Q: What does r²SCAN+rVV10 give for Rb3Ce2YSe6 (C2/m, monoclinic)?
A: The mean Bader basin volume (Rb) is 28.7 Å³, the mean Bader basin volume (Ce) is 21.5 Å³, the mean Bader basin volume (Y) is 15.7 Å³ and the mean Bader basin volume (Se) is 39.8 Å³.

Task: estimate the r2SCAN result for WRh4Ir2 (C2/m, monoclinic).
Answer: mean Bader basin volume (W) 12.2 Å³, mean Bader basin volume (Rh) 13.9 Å³ and mean Bader basin volume (Ir) 15.6 Å³